Compound	System	Functional	Bond distance of the new O-Ge bond in the product state [Å]	Bond distance of the new H-Sn bond in the product state [Å]
2×1 reconstruction of the clean Ge(001) surface	reaction H2O(g) → OH* + H* (dissociative adsorption; OH goes to the Ge atom and H to the Sn atom) at the two atoms of one dimer (bare Ge and bare Sn), surface supercell of 2.56 nm²	r2SCAN+rVV10	1.80	1.72